First-principles data

rev-vdW-DF2 gives CH3CH(CH3)OH on Br-precovered Mo(110) (5.3 Br/nm²) (1.12 nm² surface supercell) (remark: the layer rearranges into a higher form than its reference, and a lower one may exist) a shortest O-Mo distance (adsorbate O, surface Mo) of 2.24 Å, a C–C bond length in the adsorbate of 1.52 Å and a d_C–O of the adsorbed species of 1.47 Å.